Simulation summary

r2SCAN meta-GGA predicts that La migration by the vacancy mechanism in W2C [P-31m] (on W's site, paired with a vacancy of W) (remark: this method missed its lab check) has an activation energy of diffusion at a fixed vacancy concentration of 1.97 eV. PBEsol on r2SCAN geometries predicts that Mn migration by the vacancy mechanism in TaN [P-6m2] (on N's site, paired with a vacancy of N) (remark: the same calculation in r2SCAN missed its lab check) has an activation energy of diffusion at a fixed vacancy concentration of 2.90 eV. optB86b-vdW on r2SCAN geometries gives vacancy-mediated Ge diffusion in Ni2Al3 [P-3m1] (replacing aluminum, with an aluminum-site vacancy as its partner) (remark: the same calculation in r2SCAN missed its lab check; an upper bound) an activation energy of diffusion at a fixed vacancy concentration of 0.53 eV. r2SCAN meta-GGA predicts that Au migration by the vacancy mechanism in Mo2C [Pbcn] (on Mo's site, paired with a vacancy of Mo, axes a < c < b) (remark: this method missed its lab check) has an activation energy of diffusion at a fixed vacancy concentration of 2.33 eV. RPBE on r2SCAN geometries gives Sc migration by the vacancy mechanism in RhAl [Pm-3m] (on Rh's site, paired with a vacancy of Rh) (remark: the same calculation in r2SCAN missed its lab check; may not be converged with the cell's size; an upper bound) an activation energy of diffusion at a fixed vacancy concentration of 3.14 eV. optB86b-vdW on r2SCAN geometries predicts that vacancy-mediated Cr diffusion in IrSi (iridium monosilicide) [Pnma] (Ir-substitutional, in a pair with V_Ir, axes chosen so that c > a > b) (remark: the same calculation in r2SCAN missed its lab check) has an activation energy of diffusion at a fixed vacancy concentration of 2.72 eV. r2SCAN meta-GGA gives vacancy-mediated Ni diffusion in ZrSi2 (zirconium disilicide) [Cmcm] (Zr-site substitution with a V_Zr partner, c < a < b setting) (remark: this method missed its lab check) an activation energy of diffusion at a fixed vacancy concentration of 3.13 eV. r2SCAN meta-GGA gives Mn migration by the vacancy mechanism in V2N [P-31m] (on V's site, paired with a vacancy of V) (remark: this method missed its lab check) an activation energy of diffusion at a fixed vacancy concentration of 2.33 eV. RPBE on r2SCAN geometries predicts that vacancy-mediated Co diffusion in RuSi (ruthenium monosilicide) [Pm-3m] (replacing silicon, with a silicon-site vacancy as its partner) (remark: the same calculation in r2SCAN missed its lab check; a structure wasn't relaxed in its final electronic state; may not be converged with the cell's size) has an activation energy of diffusion at a fixed vacancy concentration of 2.75 eV. PBEsol on r2SCAN geometries predicts that vacancy-mediated Pd diffusion in TiSi2 (titanium disilicide) [Cmcm] (substituting for Ti, with an Ti vacancy partner, cell setting a < c < b) (remark: the same calculation in r2SCAN missed its lab check) has an activation energy of diffusion at a fixed vacancy concentration of 3.74 eV. RPBE on r2SCAN geometries gives vacancy-mediated Si diffusion in HfB2 (hafnium diboride) [P6/mmm] (replacing hafnium, with a hafnium-site vacancy as its partner) (remark: the same calculation in r2SCAN missed its lab check; may not be converged with the cell's size) an activation energy of diffusion at a fixed vacancy concentration of 3.58 eV. optB86b-vdW on r2SCAN geometries predicts that vacancy-mediated Ta diffusion in NbB2 (niobium diboride) [P6/mmm] (replacing niobium, with a niobium-site vacancy as its partner) (remark: the same calculation in r2SCAN missed its lab check) has an activation energy of diffusion at a fixed vacancy concentration of 6.15 eV. r2SCAN meta-GGA predicts that vacancy-mediated Be diffusion in MoSi2 (molybdenum disilicide) [I4/mmm] (replacing silicon, with a silicon-site vacancy as its partner) (remark: this method missed its lab check; may not be converged with the cell's size) has an activation energy of diffusion at a fixed vacancy concentration of 1.09 eV. optB86b-vdW on r2SCAN geometries gives vacancy-mediated Sc diffusion in NbN (niobium nitride) [P-6m2] (replacing niobium, with a niobium-site vacancy as its partner) (remark: the same calculation in r2SCAN missed its lab check) an activation energy of diffusion at a fixed vacancy concentration of 2.60 eV. PBEsol on r2SCAN geometries predicts that Pd migration by the vacancy mechanism in IrAl [Pm-3m] (on Al's site, paired with a vacancy of Al) (remark: the same calculation in r2SCAN missed its lab check; may not be converged with the cell's size) has an activation energy of diffusion at a fixed vacancy concentration of 3.48 eV. r2SCAN meta-GGA gives vacancy-mediated Nb diffusion in HfC (hafnium carbide) [Fm-3m] (replacing hafnium, with a hafnium-site vacancy as its partner) (remark: this method missed its lab check) an activation energy of diffusion at a fixed vacancy concentration of 5.96 eV. optB86b-vdW on r2SCAN geometries gives Ir migration by the vacancy mechanism in Nb4N3 [I4/mmm] (on Nb's site, paired with a vacancy of Nb) (remark: the same calculation in r2SCAN missed its lab check) an activation energy of diffusion at a fixed vacancy concentration of 2.98 eV. RPBE on r2SCAN geometries predicts that vacancy-mediated Sb diffusion in Ru2Al3 [I4/mmm] (replacing aluminum, with an aluminum-site vacancy as its partner) (remark: the same calculation in r2SCAN missed its lab check; an upper bound) has an activation energy of diffusion at a fixed vacancy concentration of 0.86 eV. optB86b-vdW on r2SCAN geometries gives vacancy-mediated Y diffusion in Ti2CN [I41/amd] (ordered compound, not a random alloy, X_Ti–V_Ti pair (X = migrating atom)) (remark: the same calculation in r2SCAN missed its lab check) an activation energy of diffusion at a fixed vacancy concentration of 4.26 eV. PBEsol on r2SCAN geometries gives vacancy-mediated Cu diffusion in TiSi (titanium monosilicide) [Pnma] (on the Ti site, paired with a V_Ti, axes b < c < a) (remark: the same calculation in r2SCAN missed its lab check) an activation energy of diffusion at a fixed vacancy concentration of 2.91 eV. optB86b-vdW on r2SCAN geometries predicts that Sn migration by the vacancy mechanism in NbC [Fm-3m] (on C's site, paired with a vacancy of C) (remark: the same calculation in r2SCAN missed its lab check) has an activation energy of diffusion at a fixed vacancy concentration of 2.88 eV. r2SCAN meta-GGA predicts that vacancy-mediated Co diffusion in RhSi (rhodium silicide) [Pnma] (Si-substitutional, in a pair with V_Si, axes chosen so that c > a > b) (remark: this method missed its lab check) has an activation energy of diffusion at a fixed vacancy concentration of 0.45 eV. PBEsol on r2SCAN geometries predicts that vacancy-mediated Fe diffusion in MoP (molybdenum phosphide) [P-6m2] (replacing molybdenum, with a molybdenum-site vacancy as its partner) (remark: the same calculation in r2SCAN missed its lab check) has an activation energy of diffusion at a fixed vacancy concentration of 3.85 eV. RPBE on r2SCAN geometries gives La migration by the vacancy mechanism in RuTi [Pm-3m] (on Ti's site, paired with a vacancy of Ti) (remark: the same calculation in r2SCAN missed its lab check; an upper bound) an activation energy of diffusion at a fixed vacancy concentration of 2.01 eV.